{"compound": "Y1 Zr11", "space_group": "P6/mmm, No. 191", "method": "OFR2", "D(E) averaged from about 0.4 eV below to about 0.4 eV above E_F [states/eV per atom]": 1.272}
{"compound": "Y3VPd12", "space_group": "P4/mmm", "system": "neutral B interstitial, 32-atom cell, from the pure elements", "method": "r²SCAN+D3(BJ)", "remark": "doubtful: it includes the strain energy of another functional's geometry", "formation enthalpy [eV]": -1.5}
{"compound": "YInO3", "space_group": "Pnma", "system": "(001) surface, 5.5 Å film", "method": "DFT (r2SCAN)", "conduction band minimum below the vacuum level [eV]": 3.6}
{"compound": "Na1 O6 Ru1 Sr2", "space_group": "P21/c, No. 14", "method": "DFT (r2SCAN)", "maximum site-projected spin moment [Bohr magnetons]": 0.617}
{"compound": "ZrSn3S8", "space_group": "P-3m1", "system": "Br substituting for S (site 4 of 4), 1 in 24", "method": "rev-vdW-DF2", "remark": "doubtful", "total magnetization of the cell [Bohr magnetons]": 0.208, "maximum site-projected spin moment [Bohr magnetons]": 0.019}
{"compound": "Co5 Ir1", "space_group": "P-62m, No. 189", "system": "Co-site Fe (next to 9 Co and 3 Ir), 1 in 30", "method": "r²SCAN+rVV10", "D(E) averaged from about 0.4 eV below to about 0.4 eV above E_F [states/eV per atom]": 0.824, "degree of spin polarisation around E_F [%]": -63.12, "total magnetization of the cell [Bohr magnetons]": 59.84, "maximum site-projected spin moment [Bohr magnetons]": 2.987}
{"compound": "Ag1 Se3 Sr1 Y1", "space_group": "C2/m, No. 12", "system": "neutral vacancy on the Ag sublattice, 36-atom cell, from the pure elements", "method": "DFT (r2SCAN)", "formation enthalpy [eV]": 0.6}
{"compound": "C1 Si9", "space_group": "I-4, No. 82", "system": "neutral H at an interstitial site, 30-atom cell, Si-rich", "method": "vdW-DF", "remark": "doubtful: it includes the strain energy of another functional's geometry", "formation enthalpy [eV]": 1.9}
{"compound": "MnTe2", "space_group": "Cmcm", "system": "neutral C interstitial, 24-atom cell, Mn-rich", "method": "vdW-DF2", "remark": "doubtful: it includes the strain energy of another functional's geometry", "formation enthalpy [eV]": 2.9}
{"compound": "Al4 As1 Ga3 P6", "space_group": "R3m, No. 160", "system": "Ga-site Ge (next to 4 P), 1 in 9", "method": "DFT (r2SCAN)", "remark": "doubtful", "total magnetization of the cell [Bohr magnetons]": 0.374, "maximum site-projected spin moment [Bohr magnetons]": 0.054}
{"compound": "Ir1 Mg1 Sc2(110)", "space_group": "P4/mmm, No. 123", "system": "8.8 Å film", "method": "DFT (r2SCAN)", "electron work function [eV]": 3.6}
{"compound": "Hg2 O4 Sr1 Zn1", "space_group": "P2/m, No. 10", "method": "PBE0", "calculated band-gap energy [eV]": 3.7}